Calculated properties

gas-phase dissociative electron attachment e⁻ + Rh(Me-amd)(cod) → Rh(Me-amd)⁻ + cod, Me-amd: N,N'-dimethylacetamidinato, cod: 1,5-cyclooctadiene | r2SCAN-D4//ωB97X-D3(BJ) (remark: not checked against measurements; a ground state's spin is unsure) | E$_{th}$ (thermochemical, 0 K): 3.64 eV
reaction Ru(C6H6)(chd)(g) + 1/2 Si2H6(g) → RuSi(s) + 2 C6H6(g) + 5/2 H2(g), chd: 1,3-cyclohexadiene | r2SCAN+rVV10//rev-vdW-DF2 (remark: this method missed its lab check, putting depositions too far uphill) | electronic reaction energy ΔE$_{r}$: -2.45 eV | Gibbs free energy of reaction at 200 °C and 1 bar partial pressure of each gas: -4.48 eV | Gibbs free energy of reaction at 300 °C and 1 bar partial pressure of each gas: -4.84 eV | Gibbs free energy of reaction at 400 °C and 1 bar partial pressure of each gas: -5.21 eV
non-crystalline HfO$_{2}$ layer over a non-crystalline InGa$_{3}$Zn$_{2}$O$_{8}$ underlayer, model's only O atom bonded to two Hf and one In in the amorphous HfO2 in a stack | PBEsol on HSE06 geometries (remark: atoms' shifts narrowly missed their lab check; one small model of the interface; includes this model's interface dipole) | O 1s binding energy shift in the initial-state approximation, relative to the average binding energy in the interior of the amorphous InGa$_{3}$Zn$_{2}$O$_{8}$: -0.97 eV
an isolated pair of neutral Sc and Br atoms, lowest electronic state found | scalar-relativistic r2SCAN | ε$_{HOMO}$(R = 1.2 Å): -2.89 eV | ε$_{HOMO}$(R = 1.3 Å): -3.31 eV | ε$_{HOMO}$(R = 1.4 Å): -3.74 eV | ε$_{HOMO}$(R = 1.5 Å): -3.67 eV | ε$_{HOMO}$(R = 1.6 Å): -3.67 eV | ε$_{HOMO}$(R = 1.8 Å): -3.78 eV
bixbyite In$_{2}$O$_{3}$, F$_{\mathrm{i}}$ center, defect charge of -1 | HSE | F–O distance (4th to 6th nearest O atoms): 2.54 Å | radial spring constant between fluorine and the 4th to 6th closest oxygen atoms: 3.4 eV/Å²
clean Ru(0001) surface, O atom (bonded to C and Hf, and to Ru of the surface; one of 3 alike) of intact adsorbed Hf(OMe)4, adsorption density 0.99 nm⁻² | RPBE ΔSCF on r2SCAN+rVV10 geometries (remark: not checked against measurements) | core-level O 1s binding-energy shift (relative to O bonded to C and Hf in gaseous Hf(OMe)4, after adding the adsorbate-free surface's work function): -0.79 eV
amorphous InGaZnO$_{4}$ quenched at 270 K/ps, In atom (neighbours O at 2.02, 2.03, 2.08, 2.29 and 2.44 Å; nearest metal In at 3.17 Å; 4.91 Å from the defect) at an O vacancy (charge +1; the missing O was bonded to 2 In, 1 Ga and 1 Zn; nearest metals In at 1.9 Å, Zn at 2.3 Å, In at 2.8 Å, Ga at 3.3 Å and Ga at 3.4 Å) | HSE06 on r2SCAN geometries (remark: a learned potential made the glass; it may ionize in a larger cell; this form is never the stable one in HSE06) | l = 0 component of the spin population in the atom's PAW augmentation sphere: 0.005 electrons | α minus β p-electron population in the atom's PAW sphere: 0.002 electrons | d contribution to the atomic spin moment inside the PAW sphere: 0.000 electrons
W substituting for Al at the Σ3 (111)[1$\bar{1}$0] symmetric tilt grain boundary in NiAl with the CsCl structure, solute replacing Al at 1.8 Å from the GB plane, coverage of 1 atom per 0.57 nm² | r²SCAN (remark: not checked against measurements) | E$_{seg}$ relative to a substitutional site in bulk NiAl (negative if bound): -0.46 eV